HSE run on Mg5Y in #123 finished: computed band-gap energy = 0.0 eV
evGW0@r2SCAN run on Ca2Al2O5 in Immm, on the lattice of Sr2Al2O5 finished: computed minimum direct band gap = 4.862 eV